Compound & Space group & Case & Theory & Remark & Result \\
\hline
Li5SiSb4 & C2/m & (111) surface & r2SCAN & - & surface energy 0.36 J/m² \\
SnBe$_6$Te$_8$ & P-42m, no. 111 & - & r²SCAN+rVV10 & - & magnetic moment 0.00 μB per atom \\
IrZnIn2 & P42/mnm & - & r2SCAN & - & magnetic moment 0.00 μB per atom \\
SrBaF$_4$ & I4$_1$/amd, no. 141 & - & r2SCAN & - & mean linear thermal expansion at 300 K in the full quasi-harmonic approximation by r2SCAN 20.6 10⁻⁶/K; share of the positive part of the expansion at 300 K that modes with a negative Grüneisen parameter cancel, by r2SCAN 0.00 %; mismatch between 17 × 10⁻⁶/K and the mean linear thermal expansion at 300 K by r2SCAN 1.6 10⁻⁶/K \\
Pr$_2$BaSe$_3$ & P-3m1, no. 164 & - & r²SCAN+rVV10 & 4f moments left out & magnetic moment 0.00 μB per atom \\
Ga$_2$ZnIr$_2$OsGe$_2$ & P-4n2, no. 118 & - & HSE06 & - & calculated band gap 0.28 eV \\
NO$_2$F & Cmcm, no. 63 & (111) facet & r²SCAN+rVV10 & - & surface energy 0.11 J/m² \\
CaNbPd6 & Fm-3m & spin-orbit: if heavy & r2SCAN & - & phonon-limited resistivity at 300 K along the best direction in r2SCAN, with any correction for spin-orbit coupling 6.61 μΩ cm; ratio of the highest to the lowest resistivity by direction in r2SCAN, with any correction for spin-orbit coupling 1.00; phonon-limited resistivity at 77 K by Ziman's formula in r2SCAN, with any correction for spin-orbit coupling 1.09 μΩ cm; rise of the phonon-limited resistivity with temperature at 300 K in r2SCAN, with any correction for spin-orbit coupling 0.357 % per K; Drude lifetime of the electrons at 300 K in r2SCAN, with any correction for spin-orbit coupling 46.3 fs; plasma energy in r2SCAN, with any correction for spin-orbit coupling 4.00 eV \\